Calculated properties

α-cristobalite SiO2(101) with 4.9 single silanols per nm², band of the Si-O stretch of O bonded to Hf and Si (mixed with the rock of CH3 bonded to C; one mode per cell) at the reacting site after the step O-HfCl3* + iPrOH → O-HfCl2(OiPr)* + HCl (earlier: HfCl4 binds at O-H and loses Cl as HCl), 1.6 nm² cell | DFT-PBEsol (remark: such values missed their lab check in r2SCAN+rVV10; another conformer than in r2SCAN+rVV10; the product may have lower forms) | harm. freq. 1028 1/cm
monoclinic HfO2 (space group P2_1/c, No. 14), defect pair of substitutional carbon on the oxygen site and substitutional lanthanum on the hafnium site, charge -2, spin 1/2, on the O site with 4 Hf at a mean 2.20 Å, about C1 symmetry, nucleus: Hf with 6 O at 2.09 to 2.26 Å and 1 C at 2.20 Å, 2.2 Å from the atom with the most spin | PBEsol on HSE06 geometries (remark: the isotropic part lacks core polarization) | ¹⁷⁷Hf isotropic hyperfine parameter a_iso -17.2 MHz | ¹⁷⁷Hf dipolar HFC A_dip (A∥ = A_iso + 2A_dip) 0.73 MHz
Ga2O3 in the amorphous state, Ga atom (bonded to 4 O and 1 H; to 5 O without the defect; 1.93 Å from the defect) at an O vacancy with one H 2.9 Å away (charge -1; as H on metal; the missing O was bonded to 3 Ga; the metals nearest to the vacant site are Ga at 1.3 Å, Ga at 1.6 Å, Ga at 2.6 Å, Ga at 3.5 Å and Ga at 3.5 Å) | LAK on r²SCAN geometries (remark: such values missed their lab check; a learned potential made the glass; metals trap two of the electrons) | ⁷¹Ga quadrupole coupling constant (C_Q) -20.5 MHz
an O vacancy with added N near the interface of monoclinic HfO2(001) on amorphous SiO2, 0.8 Å into the monoclinic HfO2 from interface 2 | DFT-r2SCAN (remark: one site in one model; a lower state of another sort isn't counted; includes a wider rearrangement of the stack; not checked against measurements) | binding energy Eb referenced to an isolated N atom, positive for a bound state, with the defect charge unchanged at +2 2.92 eV
wurtzite AlN (space group P6_3mc, No. 186), substitutional strontium on the aluminum site, μ_tot(q = +2) = 3 μB, μ_tot(q = +1) = 2 μB, q = +1 in a metastable atomic configuration | DD-r²SCAN (remark: the spin is unsure; such values missed their lab check) | Eem^vert (e⁻ capture, initial q = +2) 5.03 eV | vertical absorption energy for exciting a valence band electron to the defect at charge +2 1.62 eV
amorphous In-Ga-Zn-O (In:Ga:Zn = 3:2:1), H atom (neighbours Zn at 1.53 Å (which has 3 O), Ga at 2.00 Å (3 O); nearest O at 2.44 and 2.62 Å) at an O vacancy holding two H (charge 0; as two H on metals; the missing O was bonded to 1 In, 1 Ga and 1 Zn; nearest metals Ga at 1.8 Å, Zn at 1.9 Å, In at 2.2 Å, Ga at 3.2 Å and Ga at 3.5 Å) | LAK on r²SCAN geometries (remark: such values missed their lab check, which had only other elements; a learned potential made the glass) | ²H C_Q 0.082 MHz | electric-field-gradient (EFG) asymmetry η 0.19
clean Mo(110) surface, C atom (bonded to O and 3 C; C-O 1.44 Å, C-C 1.53 Å; one of 3 alike) of intact adsorbed Hf(OtBu)4, θ = 0.65 nm⁻² | r²SCAN ΔSCF on r²SCAN+rVV10 geometries (remark: its lab check passed, but had no case like this) | binding energy of the C 1s photoemission line (zero at the Fermi level, calibrated using one measured line) 286.85 eV
amorphous In-Ga-Zn-O (In:Ga:Zn = 2:1:3), Zn atom (bonded to 3 O and 1 H; to 4 O without the defect; 1.67 Å from the defect) at an O vacancy holding two H (charge +2; as one H on metal and a hydroxyl; the missing O was bonded to 1 Ga and 3 Zn; nearest metals Zn at 1.9 Å, Zn at 2.0 Å, Zn at 2.3 Å, Ga at 3.1 Å and Zn at 3.4 Å) | DFT-r2SCAN (remark: such values missed their lab check; a learned potential made the glass) | ⁶⁷Zn C_Q 11.6 MHz | electric-field-gradient (EFG) asymmetry η 0.56
H2O2* → 2 OH* on Cl-precovered Rh(111) (6.0 Cl/nm²), A = 1.01 nm² | harmonic transition-state theory on optB88-vdW//rev-vdW-DF2 (remark: the same calculation in rev-vdW-DF2 missed its lab check on clean surfaces' barriers; the saddle has no imaginary mode on a rigid slab; the saddle is mainly another motion than the bond's breaking) | log10(k_rev/s⁻¹) at 300 °C, per site at unit coverages -7.5
HfZrO4 (space group Pc, No. 7), defect pair of substitutional fluorine on the oxygen site and an interstitial hydrogen atom, O site, CN = 1 Hf + 2 Zr, ⟨d⟩ = 2.11 Å, M = 0 μB (q = 0) and 1 μB (q = -1) | DD-r²SCAN (remark: one charge is never the lowest (negative U); the host also self-traps holes; such values missed their lab check) | vertical emission energy for recombination of a valence band hole with the defect in charge state -1 4.62 eV
gallium vacancy near the heterointerface of pseudomorphic Al0.25Ga0.75N grown on GaN(0001), 1.0 Å into GaN from interface 1, Ga-polarity (0001) face of GaN touching Al0.25Ga0.75N, 4 bonds to N | DFT-HSE06 (remark: one site in one model; this method missed its lab check) | isotropic hyperfine coupling constant A_iso of the 14N nucleus with the most spin density, charge state 0 12.5 MHz
tetragonal (P42/nmc) HfO2 with Er on 6.25% of the cation sites and compensating vacancies on 1.56% of the O sites, clamped to the polar phase's (111) plane at 0% biaxial strain, in its own lowest orientation, one quasi-random Hf30Er2O63 cell | HSE06 on r²SCAN+rVV10 geometries (remark: the same calculation in r2SCAN+rVV10 missed its lab check; the tetragonal cell is distorted, and is tetragonal only on average) | relative energy with respect to the ferroelectric Pca2_1 film 36.9 meV per formula unit
gaseous S(OEt)2, name: diethoxosulfur | ωB97X-D3(BJ) | Hirshfeld charge of the sulfur atom 0.12 e | Hirshfeld partial charge on each ethoxide ligand -0.06 e
CH3OH* on hfac-precovered Ir(111) (1.9 hfac/nm²), 1.61 nm² cell, hfac: hexafluoroacetylacetonate | r²SCAN+rVV10//rev-vdW-DF2 (remark: the same calculation in rev-vdW-DF2 missed its lab check on clean surfaces; the clean surface's cell may differ in width) | ΔΔE_ads vs. clean surface (positive = weaker binding) -0.33 eV
GaN(0001), with H on three in four of the top Ga atoms, recoil ejection of GaH from the surface, kick along the outward normal to the group GaH as a whole, which has 3 Ga-N bonds to the surface and whose Ga lies 1.55 Å below the highest atom, 1.05 nm² cell at 0 K | r²SCAN molecular dynamics (remark: not checked against measurements) | min. recoil energy required for ejection 9.66 eV | threshold recoil energy divided by the unrelaxed removal energy 1.26
Ga-Zn-O in the amorphous phase (Ga:Zn at. ratio 1:2), Zn atom (neighbours O at 1.92, 2.01 and 2.02 Å; H at 1.60 Å; nearest metal Zn at 2.80 Å; 1.6 Å from the defect) at interstitial H (charge -1; as H on metal; nearest metals Zn at 1.6 Å, Zn at 1.7 Å, Ga at 2.7 Å, Zn at 3.0 Å and Ga at 3.5 Å) | HSE06 ΔSCF on r²SCAN geometries (remark: not checked against measurements; a learned potential made the glass; usually not the lowest form at this charge; includes a lasting rearrangement of the glass; without the cell's charged background, about 0.2 eV higher per unit of positive charge) | Zn 2p core-level binding energy shift relative to the Zn average in the defect-free film 0.19 eV